DFT-PBE run on GeHf5N8 (I-4), neutral H interstitial, 28-atom cell, from the pure elements finished: ΔE_f = 0.78 eV
PBE+D3(BJ) run on zinc-blende BP, neutral B vacancy (VB), supercell of 32 atoms, under boron-rich conditions (remark: doubtful: it includes the strain energy of another functional's geometry) finished: ΔE_f = 4.10 eV
PET-OMat-S (machine-learned potential) run on SnGeSi4N8 (R3m), neutral N vacancy (VN) (next to 3 Si and 1 Sn), 28-atom supercell, elemental reference states finished: ΔE_f = 2.36 eV
MACE-MPA-0+D3(BJ) (machine-learned potential) run on NaBiSeTe (R3m), neutral Bi on the Te site (BiTe), 28-atom supercell, elemental reference states finished: ΔE_f = 1.24 eV
DFT-PBE run on Ta4Zn5 (I4/mmm), neutral Zn vacancy (VZn) (14-fold site), supercell of 27 atoms, under tantalum-rich conditions finished: ΔE_f = 1.75 eV
DFT (LDA) run on WMo3N2 (Pmm2), neutral W vacancy (VW) (site 1 of 2), 24-atom supercell, elemental reference states finished: ΔE_f = 1.12 eV
PBE+D3(BJ) run on Zr2S3Se (P3m1), neutral Se on the S site (SeS) (site 3 of 3), 54-atom supercell, elemental reference states finished: ΔE_f = 0.55 eV
LAK run on WMo2C3 (P-6m2), neutral H interstitial, 24-atom cell, from the pure elements (remark: doubtful: it includes the strain energy of another functional's geometry) finished: ΔE_f = 0.68 eV
DFT (r2SCAN) run on Al4GaN5 (R3m), neutral Ga on the Al site (GaAl) (site 2 of 4), 40-atom supercell, elemental reference states (remark: doubtful: it includes the strain energy of another functional's geometry) finished: ΔE_f = 1.99 eV
SevenNet-0 (machine-learned potential) run on Ba2TiNbO6 (P4/mmm), neutral O vacancy (VO) (next to 2 Nb), 30-atom supercell, elemental reference states finished: ΔE_f = 5.72 eV
PET-OMat-S (machine-learned potential) run on ZnCd3Se4 (P-43m), neutral Se vacancy, 32-atom cell, from the pure elements finished: ΔE_f = 2.51 eV
PBEsol+D3 run on In2Al3AsSb4 (Cm), neutral Sb on the Al site (SbAl) (site 2 of 3), 30-atom supercell, elemental reference states (remark: doubtful: it includes the strain energy of another functional's geometry) finished: ΔE_f = 1.39 eV
PET-OMat-S (machine-learned potential) run on Ga2NP (P3m1), neutral P vacancy (site 1 of 2), 32-atom cell, from the pure elements finished: ΔE_f = 1.55 eV
DFT (LDA) run on SnGe7SSe7 (Pm), neutral Se vacancy (VSe) (site 4 of 7), 32-atom supercell, elemental reference states (remark: doubtful: it includes the strain energy of another functional's geometry) finished: ΔE_f = 1.57 eV
MACE-MPA-0 (machine-learned potential) run on ScGa2AlO6 (R3), neutral Al-on-Sc antisite, 40-atom cell, from the pure elements finished: ΔE_f = 1.24 eV
PBE+D3(BJ) run on InTe (P-6m2), neutral Cu interstitial (Cu_i), supercell of 32 atoms, under tellurium-rich conditions (remark: doubtful) finished: ΔE_f = 1.31 eV
SevenNet-l3i5 (machine-learned potential) run on rhombohedral Al4C3 (R-3m), neutral Al on the C site (AlC) (6-fold site), 28-atom supercell at -1.5% equibiaxial strain parallel to (0001), C-rich growth conditions finished: ΔE_f = 4.98 eV
PET-MAD-S 1.6 (machine-learned potential) run on ScZr2C3 (I4/mmm), neutral Sc vacancy (VSc), 30-atom supercell, elemental reference states finished: ΔE_f = 8.51 eV
r2SCAN+rVV10 run on NiPS3 (C2/m), neutral Ni vacancy (VNi), 30-atom supercell, elemental reference states (remark: doubtful: it includes the strain energy of another functional's geometry) finished: ΔE_f = 2.54 eV
DFT-PBE run on GaAlS3 (P-1), neutral Ga vacancy (VGa), 30-atom supercell, elemental reference states finished: ΔE_f = 3.67 eV
vdW-DF2 run on GaS, neutral S vacancy (VS) in a sheet, supercell of 36 atoms, under gallium-rich conditions (remark: doubtful: it includes the strain energy of another functional's geometry) finished: ΔE_f = 1.01 eV
optB86b-vdW run on TaW2Mo2N5 (P-6m2), neutral Mo vacancy, 40-atom cell, from the pure elements (remark: doubtful: it includes the strain energy of another functional's geometry) finished: ΔE_f = -0.17 eV
PET-OMat-S (machine-learned potential) run on alpha-GaN, neutral Ga vacancy (VGa), supercell of 36 atoms, under gallium-rich conditions finished: ΔE_f = 7.16 eV
DFT-PBEsol run on Al2AsSb (P1), neutral Al vacancy (site 5 of 6), 24-atom cell, from the pure elements finished: ΔE_f = 2.63 eV
DFT-PBEsol run on CrNb3S6 (P6_322), neutral Nb vacancy (VNb) (site 1 of 2), 40-atom supercell, elemental reference states finished: ΔE_f = 4.43 eV
MACE-MPA-0 (machine-learned potential) run on Ti2GeSi3 (C222), neutral Ti vacancy (VTi) (site 3 of 3), 24-atom supercell, elemental reference states finished: ΔE_f = 3.28 eV
DFT (r2SCAN) run on Ti2TaNbSi8 (Cm), neutral Si vacancy (VSi) (site 5 of 6), 24-atom supercell, elemental reference states (remark: doubtful: it includes the strain energy of another functional's geometry) finished: ΔE_f = -0.56 eV
DFT-PBE run on In6Al (C2/m), neutral H interstitial (H_i), supercell of 35 atoms, under aluminum-rich conditions finished: ΔE_f = 0.93 eV
PBE+D3(BJ) run on rock-salt SrSe (Fm-3m), neutral Se interstitial (Se_i), supercell of 32 atoms, under selenium-rich conditions (remark: doubtful: it includes the strain energy of another functional's geometry) finished: ΔE_f = 1.92 eV
DFT-PBE run on In2Si2O7 (C2/m), neutral O vacancy (VO) (site 2 of 3), 33-atom supercell, elemental reference states finished: ΔE_f = 5.10 eV
DFT-PBEsol run on maslovite (PtBiTe), neutral Te on the Bi site (TeBi), 24-atom supercell, elemental reference states finished: ΔE_f = 0.19 eV
SevenNet-0 (machine-learned potential) run on Y2ScAlN4 (R3m), neutral Al vacancy (VAl), 32-atom supercell, elemental reference states finished: ΔE_f = 6.30 eV